DFT results

According to r²SCAN+rVV10, the I4_1/amd YSi2 (001)/Fddd Sc2Se3 (001) interface has a minimum distance across the interface d_min of 2.56 Å and an interfacial dipole energy of 0.0167 eV. According to r²SCAN+rVV10, the Fm-3m Au (110)/I-42d ZnSiAs2 (101) interface has a minimum distance across the interface d_min of 2.33 Å and an interfacial dipole energy of 0.378 eV. According to r²SCAN+rVV10, the R-3m PdCoO2 (0001)/Pnma PbBi2S4 (001) interface, fit 2 has a minimum distance across the interface d_min of 2.23 Å and an interfacial dipole energy of 0.0577 eV. According to r²SCAN+rVV10, the P-3m1 Sb2Te (0001)/F-43m ZnS (110) interface has a minimum distance across the interface d_min of 2.89 Å and an interfacial dipole energy of -0.541 eV. According to r²SCAN+rVV10, the Pm-3m RuAl (111)/P-6m2 GaSe (0001) interface has a minimum distance across the interface d_min of 2.55 Å and an interfacial dipole energy of 0.429 eV. According to r²SCAN+rVV10, the Pnma Ni2Si (100)/I4_1/a SrMoO4 (112) interface has a minimum distance across the interface d_min of 1.89 Å and an interfacial dipole energy of 0.752 eV. According to r²SCAN+rVV10, P6/mmm LaZn5(0001) on P212121 KAs(001) has a minimum distance across the interface d_min of 2.52 Å and an interfacial dipole energy of 3.20 eV. At the r²SCAN+rVV10 level, the Fm-3m ThP (100)/F-43m ZnSe (110) interface shows a minimum distance across the interface d_min of 2.55 Å and an interfacial dipole energy of -1.27 eV.